formula & symmetry & system & functional & theoretical largest energy gap near the Fermi level [eV] & theoretical highest occupied to lowest unoccupied eigenvalue gap [eV] \\
\hline
trigonal BaMgO₂ & P3₁21, trigonal & neutral Ba vacancy (V_Ba), periodic cell with 36 atoms & DFT (PBEsol) & 3.298 & 0.000 \\